Calculated properties

PBE+U predicts that K2Mn2CoO4 [No. 15] has an energy of formation of -1.67 eV/atom. PET-MAD-S 1.6 (machine-learned potential) gives NbH5 [No. 87] (remark: doubtful: it includes the strain energy of another functional's geometry) an energy of formation of 0.56 eV/atom. rSCAN predicts that ordered Ge0.5Si0.5C [No. 25] (remark: doubtful: it includes the strain energy of another functional's geometry) has an energy of formation of 0.71 eV/atom. PBEsol+D3 gives Al2TeO6 [No. 136] (remark: doubtful: it includes the strain energy of another functional's geometry) an energy of formation of -2.31 eV/atom. PET-OMAD-S (machine-learned potential) predicts that Sr3P2As4I4 [P3m1] (remark: doubtful: it relaxed to a cell whose proportions differ from the given one's by over 8%) has an energy of formation of -0.39 eV/atom. WC gives Ge3SSe2 [I4/mmm] (remark: doubtful: it includes the strain energy of another functional's geometry) an energy of formation of -0.26 eV/atom. PET-OMat-S (machine-learned potential) gives CuCo2AuSn2 [No. 164] an energy of formation of 0.07 eV/atom. DFT-PBE gives In2AlN2Sb [No. 6] (remark: doubtful: it includes the strain energy of another functional's geometry) an energy of formation of -0.04 eV/atom. DFT (LDA) predicts that TaAsBr [P-3m1] has an energy of formation of -0.55 eV/atom. PBE+D3(BJ) predicts that vacancy-ordered double perovskite Rb2SeBr6 [Fm-3m] has an energy of formation of -1.18 eV/atom. SCAN predicts that Mn4Sn2CN [No. 164] (remark: doubtful: it includes the strain energy of another functional's geometry) has an energy of formation of 0.02 eV/atom. SCAN gives TiTaNb2N4 [No. 123] (remark: doubtful: it includes the strain energy of another functional's geometry) an energy of formation of -1.20 eV/atom. DFT (LDA) gives Pt2CdSe3 [No. 164] an energy of formation of -0.42 eV/atom. SevenNet-0 (machine-learned potential) predicts that SrHf7 [No. 25] (remark: doubtful: it relaxed to a cell whose proportions differ from the given one's by over 8%) has an energy of formation of 0.29 eV/atom. SevenNet-l3i5+D3(BJ) (machine-learned potential) gives K2Au2GeSe4 [Fddd] an energy of formation of -0.60 eV/atom. DFT-PBE predicts that Ti4TaC5 [No. 139] (remark: doubtful: it includes the strain energy of another functional's geometry) has an energy of formation of -0.90 eV/atom. vdW-DF gives SnMoSe4 [No. 164] (remark: doubtful: it includes the strain energy of another functional's geometry) an energy of formation of -0.18 eV/atom. DFT-PBE gives Ni3BAs [Cmcm] an energy of formation of -0.11 eV/atom. DFT-PBEsol gives NbCo6Ge6 [No. 191] an energy of formation of -0.33 eV/atom. DFT-PBEsol predicts that ordered Si0.5Sn0.25Ge0.25 [No. 115] has an energy of formation of 0.11 eV/atom. MACE-MPA-0 (machine-learned potential) gives ordered Hf0.75Ti0.25Ge [No. 65] an energy of formation of -0.55 eV/atom. PBE+U gives KBeGdF6 [No. 11] an energy of formation of -3.88 eV/atom. DFT (r2SCAN) gives GaAl2B3P6 [No. 156] an energy of formation of -0.28 eV/atom. DFT (r2SCAN) gives SbGa4As5 [Cm] (remark: doubtful: it includes the strain energy of another functional's geometry) an energy of formation of -0.28 eV/atom.